First-principles data

CH adsorbate on a Sc/Si-terminated ScSi(010) slab (bulk axes c < a < b) by r²SCAN+rVV10//rev-vdW-DF2 (remark: the same calculation in rev-vdW-DF2 missed its lab check) → formation energy (against CH4(g) and H2(g)) 1.43 eV